First-principles data

At the harmonic transition-state theory on optB88-vdW//rev-vdW-DF2 level, the decomposition of chemisorbed or physisorbed AlH(CH$_3$)Cl to surface-bound AlH(CH$_3$) and Cl on Al/Sc-terminated Al$_3$Sc(111) (remark: the same calculation in rev-vdW-DF2 missed its lab check on barriers) shows a log10 of the forward rate coefficient in s⁻¹ at 200 °C of 12.0, a log10 of the forward rate coefficient in s⁻¹ at 300 °C of 12.1, a log10 of the forward rate coefficient in s⁻¹ at 400 °C of 12.1, a 300 °C reverse rate constant per site at unit coverages, log10(k/s⁻¹) of 9.2 and a log10 of the reaction probability per gas-surface collision at 300 °C of 0.0.
At the harmonic transition-state theory on r2SCAN+rVV10//rev-vdW-DF2 level, SiC* → C* + Si* on Rh(111) (remark: the same calculation in rev-vdW-DF2 missed its lab check on barriers; the slab's lower magnetic state isn't used) shows a log10 of the forward rate coefficient in s⁻¹ at 200 °C of 10.2, a log10 of the forward rate coefficient in s⁻¹ at 300 °C of 10.6, a log10 of the forward rate coefficient in s⁻¹ at 400 °C of 10.9 and a 300 °C reverse rate constant per site at unit coverages, log10(k/s⁻¹) of 5.8.
At the harmonic transition-state theory on rev-vdW-DF2 level, the reaction SiC* → C* + Si* on Si-terminated C54-TiSi2(111) (remark: this method missed its lab check on barriers) shows a log10 of the forward rate coefficient in s⁻¹ at 200 °C of -0.3, a log10 of the forward rate coefficient in s⁻¹ at 300 °C of 2.0 and a log10 of the forward rate coefficient in s⁻¹ at 400 °C of 3.7.
According to harmonic transition-state theory on r2SCAN+rVV10//rev-vdW-DF2, the conversion of adsorbed Mo(CH$_3$)I$_3$ and adsorbed hydrogen into adsorbed MoI$_3$ and adsorbed CH$_4$ on Mo(110) (remark: the same calculation in rev-vdW-DF2 missed its lab check on barriers; the path may rise further; only an estimate, as no saddle converged) has a log10 of the forward rate coefficient in s⁻¹ per surface site at 200 °C, for unit coverages of the reactants of 1.5, a log10 of the forward rate coefficient in s⁻¹ per surface site at 300 °C, for unit coverages of the reactants of 3.6 and a log10 of the forward rate coefficient in s⁻¹ per surface site at 400 °C, for unit coverages of the reactants of 5.1.
According to harmonic transition-state theory on RPBE//rev-vdW-DF2, the H-elimination step cyclo[CH(O)CHCHCHCHCH]* → cyclo[CCHCH(O)CHCHCH]* + H* on an Ru(10$\bar{1}$5) slab has a log10 of the forward rate coefficient in s⁻¹ at 200 °C of 4.6, a log10 of the forward rate coefficient in s⁻¹ at 300 °C of 6.1, a log10 of the forward rate coefficient in s⁻¹ at 400 °C of 7.2 and a 300 °C reverse rate constant per site at unit coverages, log10(k/s⁻¹) of 7.3.
According to harmonic transition-state theory on rev-vdW-DF2, bond scission in SiH$_3$CH$_3$* yielding SiH$_2$CH$_3$* + H* on Si-terminated TiSi(210) (axes chosen so that b < c < a) (remark: this method missed its lab check on barriers) has a log10 of the forward rate coefficient in s⁻¹ at 200 °C of 11.1, a log10 of the forward rate coefficient in s⁻¹ at 300 °C of 11.5, a log10 of the forward rate coefficient in s⁻¹ at 400 °C of 11.8, a 300 °C reverse rate constant per site at unit coverages, log10(k/s⁻¹) of 10.0 and a log10 of the reaction probability per gas-surface collision at 300 °C of 0.0.
At the harmonic transition-state theory on RPBE//rev-vdW-DF2 level, the surface reaction MoO(NH$_2$)Cl$_4$(ads) → MoO(NH)Cl$_4$(ads) + H(ads) on the Mo/N-terminated (001) plane of β-Mo$_2$N shows a log10 of the forward rate coefficient in s⁻¹ at 200 °C of 0.9, a log10 of the forward rate coefficient in s⁻¹ at 300 °C of 3.0, a log10 of the forward rate coefficient in s⁻¹ at 400 °C of 4.5 and a 300 °C reverse rate constant per site at unit coverages, log10(k/s⁻¹) of 3.1.
At the harmonic transition-state theory on RPBE//rev-vdW-DF2 level, the decomposition of chemisorbed or physisorbed HCO to surface-bound CO and H on Al/Rh-terminated RhAl(110) shows a log10 of the forward rate coefficient in s⁻¹ at 200 °C of 6.8, a log10 of the forward rate coefficient in s⁻¹ at 300 °C of 8.0, a log10 of the forward rate coefficient in s⁻¹ at 400 °C of 8.7 and a 300 °C reverse rate constant per site at unit coverages, log10(k/s⁻¹) of -3.8.